crystal & case & method & result \\
\hline
the second transition state in the aqueous cleavage of the Ge-Ge bond of GeH2(OH)-GeH3 (a cluster model of germanium) by HF2⁻ with NH4⁺ & 3 further explicit waters, etchant at 1 mol/L, its parts already together, direct path with no adduct; at this point: H transfer & B3LYP-D4/C-PCM & Ge–Ge distance to the leaving group 4.086 angstrom; magnitude of the unstable-mode frequency 908 cm⁻¹ \\
the second transition state in the aqueous cleavage of the Ge-Ge bond of GeH-Ge at a corner of a ten-atom cage cut from germanium and capped with H, as on a (111) face (a cluster model of germanium) by OH⁻ & 3 further explicit waters, etchant at 1 mol/L, direct path with no adduct; at this point: H transfer & B3LYP-D4/C-PCM & Ge–Ge distance to the leaving group 4.188 angstrom; magnitude of the unstable-mode frequency 1241 cm⁻¹ \\
second transition state in the aqueous oxidation of the Ge-Ge bond of GeH(OH)2-GeH3 (a cluster model of germanium) by H2O2 with HF & 3 further explicit waters, etchant at 1 mol/L, its parts already together, multistep oxidation; at this point: Ge-F forms & B3LYP-D4/C-PCM & Ge–Ge distance to the leaving group 2.450 angstrom; magnitude of the unstable-mode frequency 121 cm⁻¹; r(Ge–F, forming) 2.351 angstrom; forming bond–leaving group bond angle 168 degrees \\
transition state in the aqueous oxidation of the Ge-Ge bond of Ge(GeH3)3-GeH3 (a cluster model of germanium) by H2O2 & 3 further explicit waters, etchant at 1 mol/L, one-step oxidation; at this point: 2 Ge-O bonds form, Ge-Ge breaks and O-O breaks & B3LYP-D4/C-PCM & Ge–Ge distance to the leaving group 2.523 angstrom; magnitude of the unstable-mode frequency 470 cm⁻¹; r(Ge–O, forming) 2.618 angstrom; forming bond–leaving group bond angle 52 degrees \\
third transition state in the aqueous oxidation of the Ge-Ge bond of GeH2(OH)-GeH3 (a cluster model of germanium) by H2O2 with HCl & 3 further explicit waters, etchant at 1 mol/L, its parts already together, multistep oxidation; at this point: 2 Ge-O bonds form, Ge-Ge breaks and O-O breaks & B3LYP-D4/C-PCM & Ge–Ge distance to the leaving group 2.552 angstrom; magnitude of the unstable-mode frequency 518 cm⁻¹; r(Ge–O, forming) 3.159 angstrom; forming bond–leaving group bond angle 95 degrees \\